r2SCAN+rVV10 gives the reaction Mo(NtBu)2(NMe2)2 → Mo(NtBu)2(NMe2)* + NMe2* (Mo(NtBu)2(NMe2)2 = bis(tert-butylimido)bis(dimethylamido)molybdenum) at a full inhibitor layer of ethanol (bound by EtOH → C2H5O* + ½ H2; 6.7 per nm²) on W (110), bare (1.48 nm² cell) (remark: an unconfirmed saddle; the inhibitors move aside, over an unknown barrier) a Bader charge of the reacting W atom at the transition state of 0.45 e, a Bader charge of the reacting Mo atom at the transition state of 2.01 e and a Bader charge of the reacting N atom at the transition state of -1.13 e.